r2SCAN gives tetragonal PdAgSn (P4/nmm) a mean Bader basin volume (Pd) of 18.0 Å³, a mean Bader basin volume (Ag) of 18.2 Å³ and a mean Bader basin volume (Sn) of 18.9 Å³.

r2SCAN predicts that orthorhombic Mg$_3$Ir (Pnma) has a mean Bader basin volume (Mg) of 7.4 Å³ and a mean Bader basin volume (Ir) of 53.4 Å³.

r2SCAN predicts that hexagonal Hf$_3$Nb$_2$Ge$_3$ (P6$_3$/mcm) has a mean Bader basin volume (Hf) of 16.6 Å³, a mean Bader basin volume (Nb) of 15.5 Å³ and a mean Bader basin volume (Ge) of 21.4 Å³.

r2SCAN predicts that tetragonal KN$_3$ has a mean Bader basin volume (K) of 19.7 Å³ and a mean Bader basin volume (N) of 15.2 Å³.

r2SCAN predicts that orthorhombic Y$_2$Pd$_2$In (Cmmm) has a mean Bader basin volume (Y) of 16.3 Å³, a mean Bader basin volume (Pd) of 24.1 Å³ and a mean Bader basin volume (In) of 31.9 Å³.

r2SCAN gives monoclinic La$_4$CuO$_7$ (C2/m) a mean Bader basin volume (La) of 18.3 Å³, a mean Bader basin volume (Cu) of 12.5 Å³ and a mean Bader basin volume (O) of 13.8 Å³.

r2SCAN gives NiPdB (Fdd2) a mean Bader basin volume (Ni) of 10.3 Å³, a mean Bader basin volume (Pd) of 14.7 Å³ and a mean Bader basin volume (B) of 7.4 Å³.

r2SCAN gives tetragonal Ta$_4$NbIr$_5$ (P4/mmm) a mean Bader basin volume (Ta) of 12.7 Å³, a mean Bader basin volume (Nb) of 12.9 Å³ and a mean Bader basin volume (Ir) of 18.9 Å³.

r2SCAN predicts that trigonal Nb$_2$Ni$_4$Zn$_3$ (P-3m1) has a mean Bader basin volume (Nb) of 13.6 Å³, a mean Bader basin volume (Ni) of 13.1 Å³ and a mean Bader basin volume (Zn) of 12.5 Å³.

r2SCAN+rVV10 gives monoclinic C$_9$H$_5$N$_2$NiS$_2$ (C2/c) a mean Bader basin volume (Ni) of 12.4 Å³, a mean Bader basin volume (C) of 10.5 Å³, a mean Bader basin volume (N) of 22.7 Å³, a mean Bader basin volume (H) of 6.1 Å³ and a mean Bader basin volume (S) of 27.8 Å³.

r2SCAN+rVV10 gives C11H11NO5Zn (P21) a mean Bader basin volume (N) of 10.2 Å³, a mean Bader basin volume (H) of 5.7 Å³, a mean Bader basin volume (Zn) of 11.0 Å³, a mean Bader basin volume (C) of 8.9 Å³ and a mean Bader basin volume (O) of 16.8 Å³.

r2SCAN+rVV10 predicts that monoclinic Ag$_3$As$_{11}$ (Cm) has a mean Bader basin volume (Ag) of 23.6 Å³ and a mean Bader basin volume (As) of 24.6 Å³.

r2SCAN+rVV10 gives triclinic C$_7$H$_6$N$_6$O$_2$ (P-1) a mean Bader basin volume (C) of 9.6 Å³, a mean Bader basin volume (H) of 4.7 Å³, a mean Bader basin volume (O) of 15.8 Å³ and a mean Bader basin volume (N) of 12.2 Å³.

r2SCAN+U predicts that trigonal NaTlPuF$_6$ (P-31c) has a mean Bader basin volume (Na) of 8.3 Å³, a mean Bader basin volume (Tl) of 32.8 Å³, a mean Bader basin volume (Pu) of 16.7 Å³ and a mean Bader basin volume (F) of 18.6 Å³.

r2SCAN+rVV10 gives orthorhombic CuScSb$_2$S$_5$ (Cmc2$_1$) a mean Bader basin volume (Cu) of 13.1 Å³, a mean Bader basin volume (Sc) of 10.1 Å³, a mean Bader basin volume (Sb) of 22.6 Å³ and a mean Bader basin volume (S) of 26.0 Å³.

r2SCAN predicts that Zr2RhPt3Si4 (P-4m2) has a mean Bader basin volume (Zr) of 14.1 Å³, a mean Bader basin volume (Rh) of 16.5 Å³, a mean Bader basin volume (Pt) of 23.4 Å³ and a mean Bader basin volume (Si) of 11.0 Å³.